Calculated properties

[DFT-PBEsol] AlAs, He_{i}, lowest-energy state along the hop path (remark: not checked against measurements): isotropic principal value of the elastic dipole (positive if it expands the crystal) (charge 0) = 1.7 eV
[DD-r2SCAN] ZnTe (F-43m), Bi on Zn's site, in its lowest form at each charge (remark: not checked against measurements): isotropic principal value of the elastic dipole (positive if it expands the crystal) (charge +1, Fermi level at the valence band top) = 10.2 eV